Simulation summary

With DFT (PBEsol), we obtain for Au at an interstitial site in baddeleyite (zirconia) (minimum-energy geometry along the jump path) (remark: a rival form or path lies close; not checked against measurements) a defect relaxation volume in charge state +3 at EF = E_VBM of 12.9 Å³ and a trace of the relaxation volume tensor for q = +3, EF at the CBM of 15.7 Å³. Calculations on an Al atom occupying an Y lattice site in cubic yttrium oxide (minimum-energy configuration at every charge state) with hybrid DFT (HSE06) (remark: not checked against measurements) yield a defect relaxation volume in charge state +1 at EF = E_VBM of -11.3 Å³ and a trace of the relaxation volume tensor for q = +1, EF at the CBM of -6.7 Å³. Calculations on an Al atom occupying a Si lattice site in vanadium disilicide (space group #180) with DFT (r2SCAN) yield a relaxation volume in a 243-site supercell of 3.1 Å³, a shortest defect–Si distance of 2.49 angstrom and a Bader net charge of the aluminum atom forming the defect of 1.60 e. With hybrid DFT (HSE06), we obtain for Ti on Hf's site in HfSiO4 (space group I41/amd) (in its lowest form at each charge) (remark: not checked against measurements) a relaxation volume ΔV_rel of the 0 charge state of -6.9 Å³, a slope of the defect formation energy versus biaxial strain in the (001) plane (tensile positive) for charge state 0 of 151 meV/% and a ∂E_form/∂ε for [100] uniaxial loading with free lateral relaxation, tensile strain positive, charge 0 of 72 meV/%.